[r2SCAN+rVV10] Sc2(SeO3)3 in P63/m: maximum acousto-optical figure of merit n⁶p²/(ρv³) for longitudinal sound waves = 21.32 10⁻¹⁵ s³/kg, Brillouin figure (n⁷p²/ρv)_max = 389.3 10⁻⁹ m² s/kg, pressure derivative of the average refractive index (dn/dP) = 29.91 10⁻³ per GPa, max. stress optical coefficient (SOC) = 8.20 per TPa
[r2SCAN+rVV10] MgTiN2 in R-3m: maximum acousto-optical figure of merit n⁶p²/(ρv³) for longitudinal sound waves = 1.18 10⁻¹⁵ s³/kg, Brillouin figure (n⁷p²/ρv)_max = 380 10⁻⁹ m² s/kg, pressure derivative of the average refractive index (dn/dP) = -0.84 10⁻³ per GPa, max. stress optical coefficient (SOC) = 6.37 per TPa
[r2SCAN+rVV10] orthorhombic VCu2KSe4 in #40: maximum acousto-optical figure of merit n⁶p²/(ρv³) for longitudinal sound waves = 428.66 10⁻¹⁵ s³/kg, Brillouin figure (n⁷p²/ρv)_max = 3921.5 10⁻⁹ m² s/kg, pressure derivative of the average refractive index (dn/dP) = 74.35 10⁻³ per GPa, max. stress optical coefficient (SOC) = 78.5 per TPa
[r2SCAN+rVV10] monoclinic CdAg2SiTeS3 in #8: maximum acousto-optical figure of merit n⁶p²/(ρv³) for longitudinal sound waves = 25.49 10⁻¹⁵ s³/kg, Brillouin figure (n⁷p²/ρv)_max = 838 10⁻⁹ m² s/kg, pressure derivative of the average refractive index (dn/dP) = 10.19 10⁻³ per GPa, max. stress optical coefficient (SOC) = 56.2 per TPa